When a Mn interstitial defect (Mn_i) in Si (μ_tot(q = +1) = 4 μB, μ_tot(q = 0) = 3 μB) is calculated with r²SCAN (remark: from an extrapolated curve; such barriers missed their lab check, and real ones can be far lower), the classical capture barrier from the configuration-coordinate curves (electron capture at charge +1) is 0.21 eV and the classical capture barrier from the configuration-coordinate curves (hole capture at charge 0) is 0.60 eV. When substitutional Cu on the Hf site (Cu_Hf) in monoclinic HfO2 in No. 14 (μ_tot(q = +1) = 2 μB, μ_tot(q = 0) = 1 μB) is calculated with HISS (remark: the same atoms are lower as another defect; the spin is unsure; the host also self-traps holes; such barriers missed their lab check, and real ones can be far lower), the classical capture barrier from the configuration-coordinate curves (hole capture at charge 0) is 0.02 eV and the Marcus capture barrier (hole capture at charge 0) is 0.02 eV. We ran HISS on interstitial N in beta-Si3N4 in P63/m (net spin 1 μB at charge 0 and 0 μB at charge -1, in a metastable form at charge -1) (remark: such barriers missed their lab check, and real ones can be far lower) and found that its classical capture barrier from the configuration-coordinate curves (electron capture at charge 0) is 1.36 eV, its Marcus capture barrier (electron capture at charge 0) is 1.13 eV, its classical capture barrier from the configuration-coordinate curves (hole capture at charge -1) is 1.32 eV and its Marcus capture barrier (hole capture at charge -1) is 1.30 eV. We ran DD-r2SCAN on a vacancy of In in InGaZnO4 in P2/m (with its cations ordered, on the In site with 6 O neighbours at a mean 2.19 Å, net spin 1 μB at charge -2 and 0 μB at charge -3) (remark: from an extrapolated curve; such barriers missed their lab check, and real ones can be far lower) and found that its classical capture barrier from the configuration-coordinate curves (hole capture at charge -3) is 0.26 eV. We ran DD-r2SCAN on the Sn–Mg complex (Sn_Si–Mg_Si) in alpha-quartz SiO2 in No. 154 (spin state with total moment 2 μB for defect charge +2 and 1 μB for defect charge +1, metastable form of the defect at charge +1) (remark: it has rearranged away from the named sites; the same atoms are lower as another defect; from an extrapolated curve; such barriers missed their lab check, and real ones can be far lower) and found that its classical capture barrier from the configuration-coordinate curves (hole capture at charge +1) is 0.05 eV. When substitutional Ni on the Si site (Ni_Si) in 3C-SiC in No. 216 (μ_tot(q = 0) = 2 μB, μ_tot(q = -1) = 3 μB) is calculated with r²SCAN (remark: from an extrapolated curve; such barriers missed their lab check, and real ones can be far lower), the classical capture barrier from the configuration-coordinate curves (hole capture at charge -1) is 0.46 eV. When substitutional W on the Ga site (W_Ga) in GaN (μ_tot(q = +2) = 1 μB, μ_tot(q = +1) = 2 μB) is calculated with r²SCAN (remark: from an extrapolated curve; such barriers missed their lab check, and real ones can be far lower), the classical capture barrier from the configuration-coordinate curves (hole capture at charge +1) is 0.30 eV. When a C interstitial defect (C_i) in β-Ga2O3 (spin state with total moment 1 μB for defect charge +3 and 0 μB for defect charge +2, metastable form of the defect at charge +3) is calculated with HISS (remark: one charge is never the lowest (negative U); one vibration describes it poorly; the host also self-traps holes; such barriers missed their lab check, and real ones can be far lower), the classical capture barrier from the configuration-coordinate curves (hole capture at charge +2) is 0.07 eV and the Marcus capture barrier (hole capture at charge +2) is 0.08 eV. We ran r²SCAN on the vacancy–Be complex (V_Al–Be_Al) in AlN (spin state with total moment 1 μB for defect charge +1 and 0 μB for defect charge 0, metastable form of the defect at charge 0) (remark: the same atoms are lower as another defect; such barriers missed their lab check, and real ones can be far lower) and found that its classical capture barrier from the configuration-coordinate curves (hole capture at charge 0) is 0.17 eV and its Marcus capture barrier (hole capture at charge 0) is 0.11 eV. When the Sn–vacancy pair (V_Ge–Sn_Ge) in Ge (μ_tot(q = -1) = 1 μB, μ_tot(q = -2) = 0 μB) is calculated with HISS (remark: it has rearranged away from the named sites; depends on the cell's size; from an extrapolated curve; such barriers missed their lab check, and real ones can be far lower), the classical capture barrier from the configuration-coordinate curves (electron capture at charge -1) is 1.92 eV.